Computed values

compound & space group & system & theory & result \\
\hline
W & #229 & Si on W's site at the 1/2⟨111⟩ 71° mixed dislocation, b = 1/2⟨111⟩, ξ ∥ ⟨111⟩, (110) glide plane, defect repeated periodically every 8.2 Å along the line & PBEsol & d$_{NN}$(Si) in the bulk 2.73 Å; Lowdin charge of Si, bulk -0.27 e \\
GaAs & F-43m & Si on As's site at the As core of the 90° Shockley partial, Burgers vector 1/6⟨112⟩, line along ⟨110⟩, glide plane (111), core structure: glide set, with the double-period reconstruction, one defect per 16.0 Å of line & r²SCAN & nearest-neighbor distance of Si at the dislocation core, charge state -1 2.36 Å; Löwdin charge on Si at the dislocation core in charge state -1 0.07 e; distance from the dislocation core center to the most stable site, q = -1 0.7 Å; excess Voronoi volume of its most stable site in the clean dislocation core, for charge state -1 2.9 % \\
Cu & #225 & Si on Cu's site at the 1/2⟨110⟩ 60° dislocation, b = 1/2⟨110⟩, ξ ∥ ⟨110⟩, (111) glide plane, defect repeated periodically every 7.6 Å along the line & PBEsol & d$_{NN}$(Si) in the bulk 2.51 Å; Lowdin charge of Si, bulk -1.06 e \\
Mo & #229 & Si on Mo's site at the 1/2⟨111⟩ screw dislocation, slip vector 1/2⟨111⟩, line sense along ⟨111⟩, one defect per 8.1 Å of dislocation length & PBEsol & d$_{NN}$(Si) in the bulk 2.71 Å; Lowdin charge of Si, bulk -0.34 e \\
Ti & #194 & Si on Ti's site at the prismatic ⟨a⟩ edge dislocation, dislocation with 1/3⟨11-20⟩ Burgers vector on the (1$\bar{1}$00) slip plane, line sense along [0001], supercell length 9.2 Å per defect along the line & PBEsol & d$_{NN}$(Si) in the bulk 2.77 Å; Lowdin charge of Si, bulk -0.66 e \\
InP & F-43m & Si on In's site at the In core of the 90° Shockley partial, Burgers vector 1/6⟨112⟩, line along ⟨110⟩, glide plane (111), core structure: glide set, with the double-period reconstruction, one defect per 16.7 Å of line & r²SCAN & nearest-neighbor distance of Si at the dislocation core, charge state +1 2.27 Å; Löwdin charge on Si at the dislocation core in charge state +1 0.49 e; distance from the dislocation core center to the most stable site, q = +1 4.8 Å; excess Voronoi volume of its most stable site in the clean dislocation core, for charge state +1 -4.1 % \\
GaN & #186 & Si on Ga's site at the threading edge (a-type) dislocation, Burgers vector 1/3⟨11-20⟩, line along [0001], glide plane (1-100), core structure: 5/7 ring, one defect per 10.4 Å of line & r²SCAN & nearest-neighbor distance of Si at the dislocation core, charge state +1 1.68 Å; Löwdin charge on Si at the dislocation core in charge state +1 1.48 e; distance from the dislocation core center to the most stable site, q = +1 2.4 Å; excess Voronoi volume of its most stable site in the clean dislocation core, for charge state +1 -6.1 % \\
Al & Fm-3m & Si on Al's site at the 1/2⟨110⟩ 60° dislocation, Burgers vector 1/2⟨110⟩, line along ⟨110⟩, glide plane (111), one defect per 8.5 Å of line & PBEsol & d$_{NN}$(Si) in the bulk 2.82 Å; Lowdin charge of Si, bulk 0.04 e \\